1. rhombohedral Cu3Ni3Ti2 (space group R32), (10-10) surface plane, 5.9 Å thick film: SOGGA calculated band gap Eg 0.0 eV
2. orthorhombic Mo3Nb2Ta (space group Cmm2), (010) surface plane, 11.4 Å thick film: GGA-PBEsol calculated band gap Eg 0.0 eV
3. Zr4GaPN2 (space group P-6m2): HSE06 hybrid DFT calculated band gap Eg 0.0 eV
4. Cu2TeSe3 (space group Cc), (010) surface, 11.4 Å film: WC calculated band gap Eg 0.2 eV
5. orthorhombic MgCd2O3 (space group Cmc2_1): MS0 calculated band gap Eg 1.2 eV
6. orthorhombic Sc2YLaO6 (space group Pmn2_1), (110) surface plane, 9.3 Å thick film: HSE06 hybrid DFT calculated band gap Eg 4.5 eV
7. tetragonal Al3Fe4Ta (space group P4/mmm), (110) surface plane, 6.2 Å thick film: HSE06 hybrid DFT calculated band gap Eg 0.0 eV
8. tetragonal NiCo2 (space group I4/mmm), (110) surface plane, 5.2 Å thick film: PBEsol+DMFT calculated band gap Eg 0.0 eV
9. monoclinic RuTi3Zr2N6 (space group C2/m), (010) surface plane, 9.2 Å thick film: HSE06 hybrid DFT calculated band gap Eg 0.0 eV
10. trigonal NiPt2PdGe2 (space group P3m1), (11-20) surface plane, 8.0 Å thick film: PBEsol+DMFT calculated band gap Eg 0.0 eV
11. orthorhombic ordered Cd0.2Hg0.8S0.8Se0.2 (space group Imm2): r2SCAN meta-GGA calculated band gap Eg 0.0 eV
12. tetragonal Cu8P (space group I4/mmm), (100) surface plane, 7.6 Å thick film: HISS calculated band gap Eg 0.0 eV
13. tetragonal NiThSi (space group I4_1md), (100) surface plane, 8.1 Å thick film: r²SCAN+rVV10 calculated band gap Eg 0.0 eV
14. Ga3NAsSb (space group Imm2), (100) surface, 11.2 Å film: DFT-LDA calculated band gap Eg 0.0 eV
15. cubic PbScBa6O2 (space group Fm-3m): LAK calculated band gap Eg 0.0 eV
16. CuAgBaSb2, (100) thin film, ~7 Å thick, indexed on the ordered crystal's axes, outermost Cu replaced by Co: HSE06 hybrid DFT calculated band gap Eg 0.0 eV